Q: What does PET-OMat-S (machine-learned potential) give for Cd substituting for Li in LiZn3SbO6 (space group R-3c) (1 in 4)?
A: The ΔE$_{sub}$ is 3.32 eV.

Task: estimate the r²SCAN+rVV10 result for Bi at the Pb position (BiPb) in orthorhombic scandium lead tantalum oxide (ScPb$_2$TaO$_6$) (space group Pmm2) (1 out of 8).
Answer: ΔE$_{sub}$ 1.83 eV

Q: What does MACE-MPA-0 (machine-learned potential) give for Cl at the S position (Cl$_{\mathrm{S}}$) (next to 3 Mo) in hexagonal molybdenum vanadium sulfide (MoVS$_4$) (space group P-6m2) (1 out of 16) (remark: doubtful: it includes the strain energy of another functional's geometry)?
A: The ΔE$_{sub}$ is 0.81 eV.

Task: estimate the MACE-MPA-0 (machine-learned potential) result for Sn substituting for Ga in Cu2InGaO4 (space group P-3m1) (1 in 4).
Answer: ΔE$_{sub}$ 0.72 eV

Task: estimate the GGA-PBEsol result for Al at the Si position (AlSi) in orthorhombic hafnium palladium silicide (HfPdSi) (space group Pnma) (1 out of 8) (remark: doubtful: it includes the strain energy of another functional's geometry).
Answer: ΔE$_{sub}$ 1.21 eV

Task: estimate the SCAN result for B at the C position (BC) (next to 6 Hf) in rhombohedral hafnium tantalum carbide (Hf$_3$TaC$_4$) (space group R-3m) (1 out of 16) (remark: doubtful: it includes the strain energy of another functional's geometry).
Answer: ΔE$_{sub}$ 1.36 eV

Task: estimate the DFT-LDA result for Ge at the As position (GeAs) (3-fold site) in rhombohedral AlAs$_2$B$_3$P$_2$ (space group R3m) (1 out of 8).
Answer: ΔE$_{sub}$ 0.53 eV

Q: What does PBE+D3(BJ) give for P at the Se position (PSe) in monoclinic S$_2$Se$_2$SnZr (space group P2/m) (1 out of 8)?
A: The ΔE$_{sub}$ is 1.71 eV.

Task: estimate the GGA-PBE result for Zr at the Ti position (ZrTi) in orthorhombic titanium monosilicide (space group Cmmm) (1 out of 16).
Answer: ΔE$_{sub}$ 0.13 eV

Task: estimate the GGA-PBE result for sulfur at the nitrogen position in W2NbC2N (space group P3m1, no. 156) (1 in every 4 substituted) (remark: doubtful: it includes the strain energy of another functional's geometry).
Answer: ΔE$_{sub}$ 1.86 eV

Q: What does GGA-PBE give for Nb at the Ti position (NbTi) in cubic STO (space group Pm-3m) (1 out of 8)?
A: The ΔE$_{sub}$ is 1.11 eV.

Task: estimate the GGA-PBEsol result for P at the S position (PS) in rhombohedral CdMgSSe (space group R3m) (1 out of 7).
Answer: ΔE$_{sub}$ 2.66 eV